First-principles data

formula  symmetry  method  elastic modulus c11 [GPa]  elastic modulus c12 [GPa]  elastic modulus c13 [GPa]  elastic modulus c22 [GPa]  elastic modulus c23 [GPa]  elastic modulus c33 [GPa]
SrAuO2 (strontium gold oxide)  #12  DFT-r2SCAN  167  62.1  74.5  177  44.0  134